DFT results

Within r2SCAN meta-GGA, 4H-SiC (P63mc) with Zn on 1.56% of the Si sites (7.6×10²⁰ cm⁻³) (periodic array of neutral dopants, site beside 4 C (hexagonal), at the undoped r2SCAN lattice, a competing form, moved to the site beside 4 C (quasi-cubic), site symmetry 3m) (remark: not checked against measurements) is found to have an energy with respect to the energetically favoured geometry of site symmetry 3m of 0.11 eV, an average distance from Zn to its nearest neighbors of 2.034 Å, a shortest Zn nearest-neighbor distance of 2.003 Å, a max. Zn NN distance of 2.044 Å and an off-site displacement of the zinc atom of 0.04 Å.
heavily doped AlP (F-43m) with 1.56% substitution of P by O ([O] = 3.8×10²⁰ cm⁻³) (periodic array of neutral dopants, at the undoped r2SCAN lattice, a competing form, site symmetry -43m) was studied in r2SCAN meta-GGA (remark: not checked against measurements), where its energy with respect to the energetically favoured geometry of site symmetry 3m equals 0.42 eV, its average distance from O to its nearest neighbors equals 2.108 Å and its off-site displacement of the oxygen atom equals 0.00 Å.